Crystal; Symmetry; Theory; Surface energy σ [J m⁻²]
hexagonal TiHf2MgN4 (10-12); P-6m2; DFT-r2SCAN; 2.02